We ran DFT-r2SCAN on Co3Dy2Ge5 (C2/c, monoclinic) and found that its distance between the nearest cobalt and germanium atoms is 2.28 angstrom and its distance between the nearest dysprosium and germanium atoms is 2.86 angstrom.
We ran DFT-r2SCAN on InZn2Mg (Amm2, orthorhombic) and found that its R at λ = 450 nm is 83 %, its R at λ = 550 nm is 82 %, its R at λ = 633 nm is 79 % and its R at λ = 650 nm is 79 %.
When Mn3S4 (P-1) is calculated with DFT-r2SCAN, the ∂E_g/∂p is -77.6 meV/GPa, the calculated slope of E_g versus the natural logarithm of volume is 4.11 eV, the calculated volume deformation potential of the minimum direct band gap is 2.85 eV, the log-log slope of magnetic moment versus volume is 0.27 and the B is 53.0 GPa.
We ran DFT-r2SCAN on ZnNa2S2 (P2_1/c, monoclinic) and found that its number of 3d electrons per zinc atom in filled states is 10, its Zn 3d-band center vs. VBM (occupied states) is -5.95 eV, its number of 3p electrons per sulfur atom in filled states is 5.3 and its S 3p-band center vs. VBM (occupied states) is -1.49 eV.